r2SCAN+rVV10 run on SrMg2O3 in Immm, (011) surface finished: surface energy = 1.42 J/m²